{"formula": "AsSbSeTe2", "case": "atomically thin sheet", "xc": "HSE03", "EA [eV]": 4.03}
{"formula": "Sb2OS2", "case": "sheet, +2.4% uniaxial strain in its plane, at right angles to a shortest lattice vector", "xc": "PBEsol+D3", "EA [eV]": 3.46}
{"formula": "Sn3Se5S", "case": "sheet, +1% biaxial strain in its plane", "xc": "DFT (PBEsol)", "remark": "doubtful", "EA [eV]": 5.27}
{"formula": "GaS", "case": "atomically thin sheet, -0.5% uniaxial strain in its plane, at right angles to a shortest lattice vector", "xc": "HSE06@PBE", "EA [eV]": 3.56}